TaMo4Sn4 (I4/m); r²SCAN; calculated bandgap energy 0.00 eV
intermetallic Nb2Ni3ZnSn3 (I-4m2, #119); r²SCAN; calculated bandgap energy 0.00 eV
Ba2CdWO6 (R-3); HSE; calculated bandgap energy 4.70 eV
B3O4F (P2_1, #4); evGW0; calculated bandgap energy 12.80 eV
LiF (lithium fluoride) (Pm-3m, #221); HSE; calculated bandgap energy 10.16 eV [experimental value: LiF (Fm-3m): band gap = 13.7 eV (single crystal, optical absorption)]
YbBiO4 (ytterbium bismuth oxide) (I4_1/a, #88); HSE; calculated bandgap energy 2.47 eV
ordered K0.5Na0.5ZnP (P-3m1, #164); HSE; calculated bandgap energy 1.73 eV
CaYCuS3 (Cmcm); HSE; calculated bandgap energy 2.23 eV
La2PH3 (P-3m1); r²SCANh; calculated bandgap energy 1.72 eV
FeVO3 (P-1); r²SCAN+U; calculated bandgap energy 1.10 eV
epsilon-Bi2O3; HSE; calculated bandgap energy 3.26 eV [experimental value: Bi2O3 (α): band gap = 2.85 eV (indirect)]
LaOs2Si2 (lanthanum osmium silicide) (I4/mmm, #139); r²SCAN; calculated bandgap energy 0.00 eV